At the r²SCAN level, an YFeRh<sub>4</sub>Ga<sub>2</sub>(001) slab (P4/mmm) (terminated by 2 Rh, with FeGa beneath and, on the other side, YGa-terminated, with 2 Rh beneath) shows a mean surface energy γ of 1.74 J/m^2 and a mean surface stress (f<sub>xx</sub> + f<sub>yy</sub>)/2 (tension positive) of 2.9 N/m.
According to HSE, Sn<sub>Ga</sub>–v<sub>In</sub> in indium gallium zinc oxide (InGaZnO<sub>4</sub>) (P2/m) (an ordered alloy) (remark: the host may rearrange around Sn_Ga–v_In(+1); Sn_Ga–v_In can rearrange into a lower defect; the host may rearrange around v_In(0)) has a binding energy of the complex ((Sn<sub>Ga</sub>-v<sub>In</sub>)<sup>1+</sup> formed from Sn<sub>Ga</sub><sup>1+</sup> + v<sub>In</sub><sup>0</sup>, energy cost of separating the pair) of 0.21 eV.
At the r²SCAN with HSE06 band edges level, the S<sub>P</sub> defect in CuGePS (R3m) (in the growth that favours it most) shows a formation energy at the VBM for charge state +1 of 0.80 eV, a formation energy at the VBM for charge state 0 of 1.29 eV and a formation energy at the VBM for charge state -1 of 2.00 eV.
According to r²SCAN, a Sc<sub>5</sub>GeSe<sub>5</sub>(001) slab (C2/m) (terminated by half a plane of Se, with ScSe beneath) has a surface energy γ of 0.72 J/m^2.
At the PBE0 level, Ga<sub>Sn</sub>–Zn<sub>Sn</sub> in rutile tin(IV) oxide (P4<sub>2</sub>/mnm) shows a (2-/3-) level relative to the valence band maximum of 2.48 eV.
At the r²SCAN level, a single phosphorus impurity atom in Ta<sub>3</sub>AlC<sub>2</sub> MAX phase (remark: it replaces Al; with a chemical potential of -0.37 eV for the replaced atom) shows an impurity solution energy relative to its pure element of 0.68 eV.
At the HSE level, the Mg<sub>Ga</sub> defect in ordered Ga<sub>1.75</sub>Al<sub>0.25</sub>O<sub>3</sub> (P-1) (site 2i at 0.28 0.04 0.04) (remark: further charges may be stable) shows a (0/1-) level relative to the valence band maximum of 0.76 eV and a (0/1-) level's depth below the conduction band minimum of 3.62 eV.
According to r²SCAN, a CoSi<sub>3</sub>P<sub>3</sub>(001) slab (P2<sub>1</sub>) (P-terminated, with SiP beneath, from the bulk band edges) has an ionisation energy of 5.77 eV.